First-principles data

Q: What does optB88-vdW//rev-vdW-DF2 give for the ring-opening step cyclo[CCCHCHCH]* → CHCHCHCC* on the Al-terminated Al3Ta(110) surface (remark: not checked against measurements)?
A: The reaction energy for separately adsorbed reactants and products is 0.07 eV.

Task: estimate the transition-state theory on CCSD(T)//PBE0-D3(BJ) result for the gas-phase reaction ZnH(OEt) → ZnH2 + MeCHO (remark: not checked against measurements).
Answer: decadic logarithm of k∞ in s⁻¹ at a temperature of 200 °C -2.7, decadic logarithm of k∞ in s⁻¹ at a temperature of 300 °C 0.1 and decadic logarithm of k∞ in s⁻¹ at a temperature of 400 °C 2.1

Q: What does r2SCAN+rVV10 give for Yb-doped wurtzite GaN with Yb on 4.17% of cation sites (stress-free, one quasi-random Ga46Yb2N48 cell, single domain) (remark: not checked against measurements)?
A: The piezoelectric modulus e33 is 0.89 C/m2, the piezoelectric modulus e31 is -0.46 C/m2, the piezoelectric modulus e15 is -0.32 C/m2 and the e31,eff of a substrate-clamped thin film is -0.71 C/m2.

Q: What does scalar-relativistic MP2 give for an isolated pair of neutral Be and C atoms (lowest electronic state found, relative to the separate atoms) (remark: not checked against measurements)?
A: The interaction energy ΔE_int at 1.2 Å is 1.280 eV, the interaction energy ΔE_int at 1.3 Å is -0.567 eV and the interaction energy ΔE_int at 1.4 Å is -1.611 eV.